Formula & Case & Functional & Spin population summed over all Cu atoms [electrons] & Spin population summed over all O atoms [electrons] & Spin population summed over all Zn atoms [electrons] \\
\hline
ZnO & copper–vacancy complex (Cu$_\text{Zn}$–V$_\text{Zn}$), charge -1, spin 1, about Cs symmetry & PBEsol on HSE06 geometries & 0.78 & 1.09 & 0.14 \\